DFT-r2SCAN gives LiBa2RuO6 [Fm-3m] a calculated density of 6.07 g/cm³, an energy relative to the most stable decomposition products of -4 meV/atom, an atomization energy per atom of 4.99 eV atom⁻¹ and a DOS at the Fermi level of 0.36 per eV per atom.

DFT-PBEsol predicts that InSnBi [Pnma] has a calculated density of 8.55 g/cm³, an energy relative to the most stable decomposition products of 44 meV/atom and a DOS at the Fermi level of 0.50 per eV per atom.

DFT-r2SCAN predicts that Ho5PS4 [I4/m] has a calculated density of 7.83 g/cm³, an energy relative to the most stable decomposition products of 0 meV/atom and a DOS at the Fermi level of 0.40 per eV per atom.

Experimentally, FeTiO3 (R-3) has a density of 4.788 g/cm³ (ilmenite). DFT-r2SCAN gives ilmenite (FeTiO3) a calculated density of 4.91 g/cm³, an energy relative to the most stable decomposition products of 28 meV/atom and an atomization energy per atom of 6.12 eV atom⁻¹.

r²SCAN+rVV10 predicts that TiV2O4 [Cmmm] has a calculated density of 4.82 g/cm³, an energy relative to the most stable decomposition products of 62 meV/atom and an atomization energy per atom of 6.51 eV atom⁻¹.

In experiments on SiS (phase not stated), the density is 1.85 g/cm³. rev-vdW-DF2 gives SiS [Cmc21] a calculated density of 2.26 g/cm³ and an energy relative to the most stable decomposition products of 62 meV/atom.

DFT-r2SCAN gives Ga5P3Te3 [Cm] a calculated density of 5.00 g/cm³, an energy relative to the most stable decomposition products of 86 meV/atom and an atomization energy per atom of 3.22 eV atom⁻¹.

DFT-r2SCAN predicts that Nb2RuB2 [P4/mnc] has a calculated density of 8.64 g/cm³, an energy relative to the most stable decomposition products of 33 meV/atom, an atomization energy per atom of 7.00 eV atom⁻¹ and a DOS at the Fermi level of 0.54 per eV per atom.

DFT-r2SCAN predicts that Ag2GaAlS4 [I-4] has a calculated density of 4.28 g/cm³, an energy relative to the most stable decomposition products of 1 meV/atom and an atomization energy per atom of 3.77 eV atom⁻¹.

DFT-r2SCAN gives P2Te2O9 [Cc] a calculated density of 4.46 g/cm³, an energy relative to the most stable decomposition products of -21 meV/atom and an atomization energy per atom of 4.59 eV atom⁻¹.

DFT-r2SCAN gives Pd2GaSe [P21/m] (NSP calculation) a calculated density of 8.67 g/cm³, an atomization energy per atom of 3.81 eV atom⁻¹ and a DOS at the Fermi level of 0.508 per eV per atom.

When MgB4 (Pnma) is measured, the density is 2.495 g/cm³ (pycnometry). r²SCAN+rVV10 gives MgB4 [Pnma] a calculated density of 2.54 g/cm³, an energy relative to the most stable decomposition products of -1 meV/atom and an atomization energy per atom of 5.56 eV atom⁻¹.

r²SCAN+rVV10 predicts that ScTiAs [P4/nmm] has a calculated density of 5.25 g/cm³, an energy relative to the most stable decomposition products of -62 meV/atom, an atomization energy per atom of 5.21 eV atom⁻¹ and a DOS at the Fermi level of 0.78 per eV per atom.

DFT-r2SCAN gives MgPt2Zn4 [P42/mnm] a calculated density of 10.12 g/cm³, an energy relative to the most stable decomposition products of 83 meV/atom, an atomization energy per atom of 3.17 eV atom⁻¹ and a DOS at the Fermi level of 0.38 per eV per atom.

DFT-r2SCAN predicts that ordered Ba0.5Sr0.5O [R-3m] has a calculated density of 5.57 g/cm³, an energy relative to the most stable decomposition products of 23 meV/atom and an atomization energy per atom of 5.22 eV atom⁻¹.

DFT-r2SCAN predicts that U3P2S [P-3m1] has a calculated density of 9.82 g/cm³, an energy relative to the most stable decomposition products of 5 meV/atom, an atomization energy per atom of 5.85 eV atom⁻¹ and a DOS at the Fermi level of 0.47 per eV per atom.

DFT-r2SCAN gives B2 ScIr [Pm-3m] a calculated density of 11.89 g/cm³, an energy relative to the most stable decomposition products of -122 meV/atom, an atomization energy per atom of 6.68 eV atom⁻¹ and a DOS at the Fermi level of 0.18 per eV per atom.

vdW-DF3-opt2 gives Ba2LaPt [P4/nmm] a calculated density of 5.90 g/cm³, an energy relative to the most stable decomposition products of 29 meV/atom and a DOS at the Fermi level of 1.24 per eV per atom.

r²SCAN+rVV10 predicts that ordered MgTe0.75Se0.25 [P-4m2] has a calculated density of 3.69 g/cm³, an energy relative to the most stable decomposition products of 18 meV/atom and an atomization energy per atom of 3.30 eV atom⁻¹.

r²SCAN+U predicts that Ba3FeTa2O9 [P-3m1] has a calculated density of 7.77 g/cm³ and an energy relative to the most stable decomposition products of -30 meV/atom.

As measured, ZnSO4 (Pnma) has a density of 3.883 g/cm³ (zinkosite, 298 K) and a cohesive energy of 2389 kJ/mol (standard enthalpy of atomisation at 298 K). DFT-r2SCAN predicts that zinkosite (ZnSO4) has a calculated density of 3.91 g/cm³, an energy relative to the most stable decomposition products of -50 meV/atom and an atomization energy per atom of 4.20 eV atom⁻¹.

DFT-r2SCAN gives ZrNb2H6 [Immm] a calculated density of 6.32 g/cm³, an energy relative to the most stable decomposition products of 9 meV/atom, an atomization energy per atom of 4.00 eV atom⁻¹ and a DOS at the Fermi level of 0.26 per eV per atom.

DFT-r2SCAN gives Tm2Al3 [Fdd2] a calculated density of 6.47 g/cm³, an energy relative to the most stable decomposition products of 54 meV/atom and a DOS at the Fermi level of 0.66 per eV per atom.

DFT-r2SCAN gives Ti3GaC4 [Pm-3m] a calculated density of 5.29 g/cm³, an energy relative to the most stable decomposition products of 421 meV/atom, an atomization energy per atom of 6.23 eV atom⁻¹ and a DOS at the Fermi level of 0.26 per eV per atom.